Au$_3$NbSe$_2$STe in Cm; WC (remark: doubtful: it includes the strain energy of another functional's geometry); mixing enthalpy with respect to R3m Au$_3$NbSe$_3$Te and R3m Au$_3$NbS$_3$Te -2.126 meV/atom
Au3NbSeS2Te in Cm; WC (remark: doubtful: it includes the strain energy of another functional's geometry); mixing enthalpy with respect to R3m Au$_3$NbSe$_3$Te and R3m Au$_3$NbS$_3$Te -1.847 meV/atom